compound	system	theory	remark	mean energy of the lowest minority-spin W d level in the conduction band (above the valence band edge) [eV]	bottom of the lowest minority-spin W d level in the conduction band (above the valence band edge) [eV]	top of the lowest minority-spin W d level in the conduction band (above the valence band edge) [eV]	filling of the lowest minority-spin W d level in the conduction band [%]	share on W of the lowest minority-spin W d level in the conduction band [%]
W_Zn-doped MgZnO2 (Pmc21) at 12.5% site fraction, 2.6×10²¹ W/cm³	ordered alloy, neutral dopant supercell, cell not relaxed after doping (undoped r2SCAN lattice), m site, no spin-orbit	HSE06 on r2SCAN geometries	not checked against measurements; the host is distorted throughout the cell; another form is close in energy, and other methods may prefer it; the valence band edge is ill-defined	6.25	5.58	6.89	0.0	60